Simulation summary

[DFT (PBEsol)] Ga6 P5 Sb1 (P3m1), V_Ga (q = 0) (site 5 of 6), cell size N_atoms = 48 (remark: doubtful: the moment doesn't fit the electron count, so bands are partly filled on this k-mesh): computed HOMO-LUMO gap = 0.000 eV
[DFT (PBEsol)] Cu2ZnSnS4 (I-42m), Mo substituting for Zn, 1 in 5 (remark: doubtful: the moment doesn't fit the electron count, so bands are partly filled on this k-mesh): computed HOMO-LUMO gap = 0.000 eV
[SOGGA] Ga1 In1 P1 Sb1 (P4̄m2), Ge_Sb (next to 4 Ga), substitution level 1/8: computed HOMO-LUMO gap = 0.000 eV
[r2SCAN+D3(BJ)-ATM] As3 In8 P4 Sb1 (P3m1), V_In (q = 0) (site 1 of 8), cell size N_atoms = 48: computed HOMO-LUMO gap = 0.000 eV
[GFN1-xTB (tight binding)] ordered Sn₀.₀₆₂₅Ge₀.₅₆₂₅Si₀.₃₇₅ (R3m), V_Ge (q = 0) (site 2 of 9), cell size N_atoms = 48: computed HOMO-LUMO gap = 0.000 eV
[r2SCAN meta-GGA] Al1 In6 P6 Sb1 (R3m), V_P (q = 0) (site 1 of 6), cell size N_atoms = 42: computed HOMO-LUMO gap = 0.000 eV
[DFT-LDA] TiSn3SSe7 (P3m1), Fe substituting for Ti, 1 in 4 (remark: doubtful: the moment doesn't fit the electron count, so bands are partly filled on this k-mesh): computed HOMO-LUMO gap = 0.000 eV
[HSE06 hybrid DFT] In1 N3 Sc1 Y1 (P2/m), V_Y (q = 0), cell size N_atoms = 24: computed HOMO-LUMO gap = 0.000 eV
[PBE0-1/3] WCl4 (C2/m): computed HOMO-LUMO gap = 2.431 eV
[DFT (PBEsol)] Cu2 S3 Sn1 (Cc): computed HOMO-LUMO gap = 0.000 eV
[r2SCAN0] Cd1 Cl4 Cu1 H8 O4 (P1̄): computed HOMO-LUMO gap = 4.703 eV, maximum local spin moment = 0.754 μB
[HSE06 hybrid DFT] chalcopyrite CuBSe2 (I-42d), Ru substituting for Cu, 1 in 8: computed HOMO-LUMO gap = 0.000 eV
[HSE06 hybrid DFT] Ge1 Si1 Sn1 (I4̄m2), V_Ge (q = 0), cell size N_atoms = 30: computed HOMO-LUMO gap = 0.000 eV
[CAM-B3LYP] Al3 In1 Mg2 O8 (C2/m), V_Mg (q = 0), cell size N_atoms = 28: computed HOMO-LUMO gap = 4.390 eV, total spin magnetic moment of the cell = 2 μB, maximum local spin moment = 0.518 μB
[DD-RSH-CAM] Cd3 S1 Se5 Zn3 (P3m1), V_Se (q = 0) (site 3 of 5), cell size N_atoms = 36: computed HOMO-LUMO gap = 2.074 eV
[r2SCAN meta-GGA] In7 P4 Sb3 (P1), In_P (q = 0) (site 3 of 4), cell size N_atoms = 28: computed HOMO-LUMO gap = 0.000 eV
[DD-RSH-CAM] ε-InSe, Na_Se (site 2 of 2), substitution level 1/16: computed HOMO-LUMO gap = 0.000 eV
[MS1] Cu1 O3 Si1 (Pmma) (remark: not the ground state): computed HOMO-LUMO gap = 1.646 eV
[HSE06 hybrid DFT] Cu2 Ge1 Te4 Zn1 (I4̄), P_Cu (site 2 of 2), substitution level 1/8: computed HOMO-LUMO gap = 0.000 eV
[DFT (PBEsol)] Cu2InGaTe4 (I-42m), Si substituting for Ga, 1 in 4: computed HOMO-LUMO gap = 0.000 eV
[HSE06 hybrid DFT] CaV2O6 (C2/m), Cr substituting for V, 16.7% Cr: computed HOMO-LUMO gap = 3.289 eV, total spin magnetic moment of the cell = 1 μB, maximum local spin moment = 0.855 μB
[DFT-LDA] As2 Ga3 In5 P6 (Pm), Ga_In (q = 0) (site 2 of 5), cell size N_atoms = 32: computed HOMO-LUMO gap = 0.039 eV
[WC] Ga4AsSb3 (Cm): computed HOMO-LUMO gap = 0.020 eV
[HSE06 hybrid DFT] pyrite-type SiN₂, Nb_Si, substitution level 1/16: computed HOMO-LUMO gap = 1.830 eV, total spin magnetic moment of the cell = 1 μB, maximum local spin moment = 0.536 μB
[DFT (PBEsol)] Pb1 Se2 (I4/mcm), Cl_Se, substitution level 1/16: computed HOMO-LUMO gap = 0.000 eV
[HSE06 hybrid DFT] As2 Bi1 La6 P3 (P1̄), Asᵢ (q = 0), cell size N_atoms = 36: computed HOMO-LUMO gap = 0.000 eV
[DFT (PBEsol)] HP3-SiS₂, Fe_Si, 6.25% Fe substitution: computed HOMO-LUMO gap = 0.364 eV
[r2SCAN+D3(BJ)] Ga4BAs3Sb2 (R3m): computed HOMO-LUMO gap = 0.000 eV
[r2SCAN meta-GGA] Ag2 Hg1 S1 Sn1 Te3 (Cm), Ga_Hg, substitution level 1/4: computed HOMO-LUMO gap = 0.000 eV
[DD-RSH-CAM] Cu2 O8 Sr5 (I4/mmm), V_Sr (q = 0) (site 1 of 2), cell size N_atoms = 45: computed HOMO-LUMO gap = 0.544 eV, total spin magnetic moment of the cell = 2 μB, maximum local spin moment = 0.566 μB
[HSE06 hybrid DFT] As1 Ga6 N2 P3 (P3m1), Se_As, substitution level 1/4: computed HOMO-LUMO gap = 0.000 eV
[HSE06 hybrid DFT] Cd2 Mg2 Te5 Zn1 (I4̄m2), In_Cd, 25% In substitution: computed HOMO-LUMO gap = 0.000 eV